aminated (001) surface of monoclinic HfO2 with bridging NH2 and OH densities of 3.8 and 3.8 nm⁻², respectively, reaction C4H9S* → C4H8 + S* + H* at a full inhibitor layer of butanethiol (bound by BuSH + NH2* → C4H9S* + NH3; 3.8 per nm²), 1.06 nm² cell by ωB97M-V//r²SCAN+rVV10 (remark: r2SCAN+rVV10 missed its lab check on layers' densities and losses; other bonds change too; the slab has a lower form) -> reaction energy (to the adsorbed products) 1.76 eV, reaction energy (to the separated products) 2.31 eV, desorption energy of the gaseous product 0.54 eV